DD-r2SCAN run on monoclinic HfO2, interstitial titanium atom (Ti_i), spin-polarized, total moment 1 μB at charge state -1 and 0 μB at charge state -2 (remark: such barriers missed their lab check, and real ones can be far lower) finished: classical capture barrier from the configuration-coordinate curves (electron capture at charge -1) = 0.02 eV, Marcus capture barrier (electron capture at charge -1) = 0.02 eV